Calculated properties

m-hafnium oxide, complex formed by a Sn-on-Hf substitution and a W-on-Hf substitution, charge -1, spin 1/2, about C1 symmetry, nucleus: O with 3 Hf at 2.12 to 2.19 Å and 1 Sn at 2.33 Å, 5.57 Å from the atom with the most spin; HSE06 (remark: this charge is never the stable one; may be spin-contaminated); principal ¹⁷O hyperfine value (smallest in size): 85.6 MHz; principal ¹⁷O hyperfine value (middle in size): 86.0 MHz; principal ¹⁷O hyperfine value (largest in size): 118 MHz; core-polarization part of the isotropic ¹⁷O hyperfine coupling: -7.76 MHz
In-Zn-O in the amorphous phase (In:Zn at. ratio 5:1), O atom (bonded to 2 In and 2 Zn; 3.02 Å from the defect) at interstitial H (charge +1; as a hydroxyl; nearest metals Zn at 2.5 Å, Zn at 2.5 Å, In at 2.7 Å, In at 2.7 Å and In at 2.8 Å); r2SCAN (remark: not checked against measurements; a learned potential made the glass; without the cell's charged background, about 0.2 eV higher per unit of positive charge; with the core hole its sign may differ); initial-state O 1s binding-energy shift (relative to its element's mean in the defect-free film): -0.26 eV; initial-state O 1s binding-energy shift (relative to the same atom without the defect): -0.14 eV